Simulation summary

When a Si dangling bond (backed by three Si, a model of the Pb1 centre) with added H near the interface of SiO2 on Si(001) (0.7 Å into the Si from interface 2) is calculated with HSE06 (remark: one site in one model; a lower structure may be missing; this method missed its lab check), the E_bind of H (isolated-atom reference, positive = stable against loss of the atom), same charge 0 with and without the atom is 3.48 eV, the hydrogen binding energy referenced to the free atom for a Fermi level at the silicon valence band edge (positive when bound) is 3.48 eV, the E_b vs. free H atom (E_F at Si midgap, positive if bound) is 3.48 eV and the E_bind (isolated H atom reference, E_F = E_CBM(Si), > 0 if bound) is 3.30 eV. We ran DLPNO-CCSD(T)/CBS//B3LYP-D4 plus ωB97M-V/SMD solvation on Si–O scission in SiO2 by F⁻(aq) with NH4⁺(aq) (cluster model: SiF3-OSiH3) (3 further explicit waters, etchant at 1 mol/L, its parts already together, associative path) (remark: this method missed its lab check; no saddle was found, so a constrained structure stands in for it; in ωB97M-V/SMD it lies below a neighboring minimum, so is no barrier from that side) and found that its first transition-state free energy referenced to the reactants at infinite separation (silicon–fluorine bond formation, 25 °C) is 27.5 kJ mol⁻¹.